First-principles data

| compound | symmetry | case | theory | remark | overall reaction energy per atom removed [eV] |
|---|---|---|---|---|---|
| LaF$_{3}$(0001) | - | reaction La* + 3 F* + 3 H2(g) → La vacancy + LaH3(g) + 3 HF(g) at a top La atom (originally bonded to 9 F), in-plane supercell area: 1.33 nm2 | HSE06-D3(BJ)//r2SCAN+rVV10 | r2SCAN+rVV10 missed its lab check on which materials etch | 13.00 |
| bulk AlF3 | R-3c | etch reaction AlF3(s) + 2 C2H6(g) → AlF(C2H5)2(g) + 2 HF(g) | ωB97M-V//r2SCAN+rVV10 | only r2SCAN+rVV10 has a lab check's verdict | 7.13 |
| chlorinated m-HfO$_{2}$(-111), Cl areal density 9.2 × 10¹⁴ cm⁻² | - | reaction Hf* + 4 Cl* + 4 CH3OH(g) → Hf vacancy + Hf(OCH3)4(g) + 4 HCl(g) at a top Hf atom (originally bonded to 4 O and 3 Cl), in-plane supercell area: 1.31 nm2 | HSE06-D3(BJ)//r2SCAN+rVV10 | r2SCAN+rVV10 missed its lab check on which materials etch; includes the strain of a crowded layer; may include a rearrangement of the surface | 3.08 |
| β-ZrF$_{4}$(100) surface | - | reaction Zr* + 4 F* + CH3OH(g) → Zr vacancy + ZrF3(OCH3)(g) + HF(g) at a top Zr atom (originally bonded to 6 F), in-plane supercell area: 1.54 nm2 | r2SCAN+rVV10 | this method missed its lab check on which materials etch | 3.83 |
| YF$_{3}$(010) | - | reaction Y* + 3 F* + H(Me2amd)(g) → Y vacancy + YF2(Me2amd)(g) + HF(g) (Me2amd = N,N'-dimethylacetamidinate) at a top Y atom (originally bonded to 8 F), in-plane supercell area: 1.66 nm2 | ωB97M-V//r2SCAN+rVV10 | r2SCAN+rVV10 missed its lab check on which materials etch | 6.64 |
| fluorine-terminated m-HfO$_{2}$(-111) with a F surface density of 18.3 nm⁻² | - | reaction Hf* + 4 F* + 4 HCOOH(g) → Hf vacancy + Hf(HCOO)4(g) + 4 HF(g) at a top Hf atom (originally bonded to already come out onto the surface, 6.3 Å from its site, and has 6 F), reconstructed surface, 1.31 nm² cell | r2SCAN+rVV10 | this method missed its lab check on which materials etch; the surface has many rebuilt forms, and lower ones may exist; the surface is metastable, as it has a lower form | 3.44 |
| CoCl$_{2}$(10-14) | - | reaction Co* + 2 Cl* + 2 NMe3(g) → Co vacancy + CoCl2(NMe3)2(g) at a top Co atom (originally bonded to 5 Cl), in-plane supercell area: 1.49 nm2 | RPBE//r2SCAN+rVV10 | not checked against measurements | -0.54 |
| ZnF$_{2}$(110) | - | reaction Zn* + 2 F* + Ga(NMe2)3(g) → Zn vacancy + ZnF(NMe2)(g) + GaF(NMe2)2(g) at a top Zn atom (originally bonded to 5 F), in-plane supercell area: 1.65 nm2 | r2SCAN+rVV10 | this method missed its lab check on which materials etch | 3.86 |
| InF$_{3}$(01-12) | - | reaction In* + 3 F* + 2 HI(g) → In vacancy + InFI2(g) + 2 HF(g) at a top In atom (originally bonded to 6 F), in-plane supercell area: 1.17 nm2 | ωB97M-V//r2SCAN+rVV10 | r2SCAN+rVV10 missed its lab check on which materials etch | 2.87 |
| F-terminated α-Al$_{2}$O$_{3}$(0001) (10.2 F/nm²) | - | reaction Al* + 3 F* + 2 Hhfac(g) → Al vacancy + AlF(hfac)2(g) + 2 HF(g) at a top Al atom (originally bonded to 3 F and 3 O), reconstructed surface, 1.37 nm² cell | HSE06-D3(BJ)//r2SCAN+rVV10 | r2SCAN+rVV10 missed its lab check on which materials etch; the starting site has a lower form; the surface has many rebuilt forms, and lower ones may exist | 3.50 |
| Cu(111) carrying one adatom | - | reaction Cu* + 2 HCl(g) + PMe3(g) → CuCl2(PMe3)(g) + H2(g) at the added Cu atom (originally bonded to 3 Cu), in-plane supercell area: 1.37 nm2 | rev-vdW-DF2//r2SCAN+rVV10 | not checked against measurements | -1.15 |
| HfF4(100) | - | reaction Hf* + 4 F* + 2 SiI4(g) → Hf vacancy + HfF2I2(g) + 2 SiFI3(g) at a top Hf atom (originally bonded to 6 F), 1.52 nm² cell | r2SCAN+rVV10 | this method missed its lab check on which materials etch | 3.14 |
| NiCl$_{2}$(10-14) | - | reaction Ni* + 2 Cl* + 2 HI(g) → Ni vacancy + NiI2(g) + 2 HCl(g) at a top Ni atom (originally bonded to 5 Cl), in-plane supercell area: 1.44 nm2 | ωB97M-V//r2SCAN+rVV10 | r2SCAN+rVV10 missed its lab check on which materials etch | 3.10 |
| bixbyite-structure In$_{2}$O$_{3}$(111) fluorinated to 3.4 F per nm² | - | reaction In* + 3 F* + 3 HBr(g) → In vacancy + InBr3(g) + 3 HF(g) at a top In atom (originally bonded to 3 O and 3 F), in-plane supercell area: 1.78 nm2 | ωB97M-V//r2SCAN+rVV10 | r2SCAN+rVV10 missed its lab check on which materials etch | 4.12 |
| bulk MgF2 | P42/mnm | etch reaction MgF2(s) + HNMe2(g) → MgF(NMe2)(g) + HF(g) | HSE06-D3(BJ)//r2SCAN+rVV10 | only r2SCAN+rVV10 has a lab check's verdict | 5.61 |
| amorphous HfF$_{4}$ (a-HfF$_{4}$) | - | reaction Hf* + 4 F* + 2 Sn(acac)2(g) → Hf vacancy + HfF2(acac)2(g) + 2 SnF(acac)(g) at a top Hf atom (originally bonded to 6 F), in-plane supercell area: 1.39 nm2 | RPBE//r2SCAN+rVV10 | r2SCAN+rVV10 missed its lab check on which materials etch; one site of one small amorphous model | -0.24 |
| elemental Ru in bulk form | P63/mmc | etch reaction Ru(s) + 3 Hhfac(g) → Ru(hfac)3(g) + 1.5 H2(g) | r2SCAN+rVV10 | - | 0.41 |
| Mo(110) carrying one adatom | - | reaction Mo* + 4 CO(g) → Mo(CO)4(g) at the added Mo atom (originally bonded to 4 Mo), in-plane supercell area: 1.75 nm2 | RPBE//r2SCAN+rVV10 | not checked against measurements | -2.33 |
| Ir(111) carrying one adatom | - | reaction Ir* + 2 HCl(g) + PMe3(g) → IrCl2(PMe3)(g) + H2(g) at the added Ir atom (originally bonded to 3 Ir), in-plane supercell area: 1.59 nm2 | r2SCAN+rVV10 | not checked against measurements | -1.47 |